compound & system & method & remark & result \\
\hline
bare β-Si3N4(0001) & reaction SiH(NMe2)3 → SiH(NMe2)2* + NMe2* (dissociative adsorption), A_cell = 1.50 nm² & transition-state theory on rev-vdW-DF2//r2SCAN+rVV10 & r2SCAN+rVV10 missed its lab check on barriers; a higher saddle may lie on the way & log10(kf/s⁻¹) at 100 °C starting from the adsorbed pre-reaction complex -0.9; log10(kf/s⁻¹) at 200 °C starting from the adsorbed pre-reaction complex 2.2; log10(kf/s⁻¹) at 300 °C starting from the adsorbed pre-reaction complex 4.2; log10(kf/s⁻¹) at 400 °C starting from the adsorbed pre-reaction complex 5.6 \\
OH-terminated α-cristobalite SiO2(101), 4.9 single SiOH/nm² & reaction O-ZnMe* + O3 → O-Zn(OOOMe)* (oxidant's insertion; following O-H* + ZnMe2 → O-ZnMe* + CH4; the grafted Zn is bonded to one O of the surface), in-plane supercell area 1.63 nm² & transition-state theory on rev-vdW-DF2//r2SCAN+rVV10 & not checked against measurements; a spin crossing wasn't calculated; its electronic state is in doubt; one determinant describes ozone poorly; the surface has already gained unpaired spins & lg(k/s⁻¹), adsorbed state → TS, at 100 °C 11.8; lg(k/s⁻¹), adsorbed state → TS, at 200 °C 11.9; lg(k/s⁻¹), adsorbed state → TS, at 300 °C 11.9; lg(k/s⁻¹), adsorbed state → TS, at 400 °C 12.0 \\
amorphous InGaZnO4 with 6.9 OH per nm² & reaction O-SiMe2(NMe2)* + H2O → O-SiMe2(OH)* + HNMe2 (co-reactant's ligand exchange; following O-H* + SiMe2(NMe2)2 → O-SiMe2(NMe2)* + HNMe2; the grafted Si is bonded to one O of the surface), 1.16 nm² cell & transition-state theory on r2SCAN+rVV10 & this method missed its lab check on barriers; a higher saddle may lie on the way; one patch of a glass that a learned potential made & log10 k (s⁻¹) from an intermediate, T = 300 °C 4.3; log10 k (s⁻¹) from an intermediate, T = 400 °C 5.5 \\
adsorbate-free Si(001)-(2×1) & reaction SnH4(g) → SnH3* + H* (dissociative adsorption) at the two atoms of one dimer (bare Si and bare Si), in-plane supercell area 2.36 nm² & transition-state theory on r2SCAN+rVV10 & this method missed its lab check on barriers; a barrierless path may exist & lg(k/s⁻¹), adsorbed state → TS, at 400 °C 11.6; lg(k/s⁻¹), adsorbed state → TS, at 600 °C 11.6; lg(k/s⁻¹), adsorbed state → TS, at 800 °C 11.7; lg(k/s⁻¹), adsorbed state → TS, at 1000 °C 11.7 \\
Ta(110) bearing 0.8 terrace F per nm² & etch step *TaOF + *F → TaOF2(g) (the Ta is an adatom, and takes F from the terrace), 1.23 nm² slab cell & transition-state theory on RPBE//r2SCAN+rVV10 & not checked against measurements; a higher saddle may lie on the way; its electronic state is in doubt; the products lie above the transition state & decimal logarithm of the rate constant for surmounting the barrier (s⁻¹) at T = 25 °C 0.4; decimal logarithm of the rate constant for surmounting the barrier (s⁻¹) at T = 250 °C 5.7; decimal logarithm of the rate constant for surmounting the barrier (s⁻¹) at T = 600 °C 8.5 \\
Ge(111):H (1 H per top Ge) & etch step (*Ge)GeH(OH)2 → *GeH + Ge(OH)2(g) (Ge(OH)2 leaving), A_cell = 1.25 nm² & transition-state theory on HSE06-D3(BJ)//r2SCAN+rVV10 & r2SCAN+rVV10 missed its lab check on barriers & lg(k/s⁻¹) for surmounting the energy barrier at 25 °C -19.0; lg(k/s⁻¹) for surmounting the energy barrier at 250 °C -5.0; lg(k/s⁻¹) for surmounting the energy barrier at 600 °C 2.4 \\
AlN(10-10), with one OH on each top Al and one H on each top N & etch step *Al + *OH + HF(g) + H2O(g) → *Al-F + H2O(g) + H2O(g) (HF turning OH into H2O, with H2O as the proton's relay), 0.93 nm² cell & transition-state theory on RPBE//r2SCAN+rVV10 & not checked against measurements; the surface is metastable, as it has a lower form & log₁₀[k(25 °C)/s⁻¹] for reaction from the adsorbed complex 4.4; log₁₀[k(250 °C)/s⁻¹] for reaction from the adsorbed complex 7.8; log₁₀[k(600 °C)/s⁻¹] for reaction from the adsorbed complex 9.6 \\
clean tungsten (110) surface & reaction F* + H* → HF (ligand's removal by adsorbed hydrogen; following HF → F* + H*), in-plane supercell area 1.13 nm² & transition-state theory on rev-vdW-DF2//r2SCAN+rVV10 & not checked against measurements; the products lie above the transition state & decadic logarithm of the kinetic constant for passing over the barrier, k in s⁻¹, at 100 °C -8.7; decadic logarithm of the kinetic constant for passing over the barrier, k in s⁻¹, at 200 °C -4.1; decadic logarithm of the kinetic constant for passing over the barrier, k in s⁻¹, at 300 °C -1.0; decadic logarithm of the kinetic constant for passing over the barrier, k in s⁻¹, at 400 °C 1.1 \\